ordered Cd0.5Zn0.5Te (11-20) surface (R3m), 4.5 Å thick film by PW91 → ionisation energy 5.48 eV
Ge3Sb2Se6 (Cm), Si substituting for Sb (site 1 of 2), 1 in 6 by rVV10 → substitution energy E_sub 0.14 eV
Al4PAs2Sb (11-20) surface (R3m), 6.1 Å thick film by DFT-PBE → ionisation energy 5.12 eV
Si (silicon) by DFT-r2SCAN → calculated widest DOS gap near the Fermi level EF 0.812 eV, calculated ε(lowest unoccupied) − ε(highest occupied) 0.812 eV [expt.: band gap 1.17 eV (0 K)]
InP (indium(III) phosphide), (110)-oriented surface, 4.2 Å thick film by DFT-r2SCAN (remark: doubtful: it includes the strain energy of another functional's geometry) → surface energy γ 0.58 J m-2 [expt.: surface energy 0.86 J/m² (single crystal, (110) face, indentation bend fracture)]
HfZrSnSe6 (P3m1), neutral V_Se center (site 5 of 6), supercell size: 36 atoms by r²SCAN+D3(BJ) → mean outward displacement of first-shell atoms from the defect site 0.066 Å, largest displacement magnitude among host-lattice atoms 0.066 Å
WSSe (Imm2), sheet, 2 layers by rev-vdW-DF2 → cleavage energy Ecl 0.42 J m-2
Ba2TiSnO6 (Fm-3m), In_Sn center, 1/4 substitution by DFT-r2SCAN → a 8.164 Å, average nearest-neighbor distance at the 6-coordinate dopant site 2.158 Å, relative change in volume per atom 1.179 %
TiSiO4 (titanium orthosilicate) (Cmmm) by DFT-PBEsol (remark: doubtful) → average electronic part of the relative permittivity 5.865
Fe2CoPd (110) surface (P4/mmm), 3.9 Å thick film by SevenNet-l3i5 (machine-learned potential) → surface energy γ 1.79 J m-2
Na2TaNbO6 (P4/mmm) by revPBE → ΔHf -2.49 eV/atom
Cd3Zn3TeS2Se3 (10-10) surface (P31m), 18.9 Å thick film by DFT-PBE → calculated E_gap 1.29 eV